Calculated properties

HfZr2C2 [C2/c], (10-1) surface plane, slab: large / BEEF-vdW, on RPBE's structures / BEEF-vdW adsorption energy of CO -3.65 eV
YCu3AgBe [R3m] / r2SCAN / total magnetic moment per atom 0.00 μB per atom
Tl3(CO3)F [P63/m] / r2SCAN / formation enthalpy -1.39 eV per atom
Ti6Ga2N [P4/mmm] / r2SCAN / total magnetic moment per atom 0.00 μB per atom
SnN2 [Pa-3], (201) surface / r2SCAN / γ_surf 1.89 J/m2
BaBi2O4 [C2/c], (10-1) surface / r2SCAN / ionization potential (IP) 4.95 eV
LaTiTaO6 [Pna2_1] / r2SCAN / atomic volume 12.6 Å3/atom
TaSe [R-3m] / r2SCAN+rVV10 / modulus of elasticity in shear 28 GPa / Young modulus 72 GPa